| Crystal | System | Functional | Remark | Charge state stable throughout the band gap of SnO [e] |
|---|---|---|---|---|
| O vacancy with added 2 H near the interface of amorphous Al2O3 on SnO(001) | 1.1 Å into the a-Al2O3 from interface 1 | TASK | one site in one model; shallow levels aren't counted | 0.00 |